NH2/NH-terminated β-Si3N4(0001) with 6.0 NH2 nm⁻² and 6.0 NH nm⁻², surface N atom (bonded to 2 H and Si, and to Al of the adsorbate; donating an H bond to N; level with the adsorbate-free surface's top heavy atom) beside intact adsorbed AlHMe2, adsorbed at an areal density of 0.67/nm² by r²SCAN+rVV10 => N-H bond length (min) 1.02 Å, longest N–H bond length 1.03 Å, r(N-Si) 1.79 Å, substrate–adsorbate bond distance d(N–Al) 2.01 Å, H···N distance of the donated hydrogen bond 1.98 Å